DFT results

1. self-trapped holes (a peroxide at charge +2) in amorphous In-Ga oxide (In:Ga = 2:1), on atoms within a few Å of an O site at the top of the valence band, originally bonded to In at 2.06 Å, In at 2.10 Å, In at 2.28 Å: r²SCAN (remark: a learned potential made the glass; not checked against measurements, and a related check on crystals missed; a single hole may be bound too weakly; one site in one model) effective Hubbard correlation energy U of the defect -0.18 eV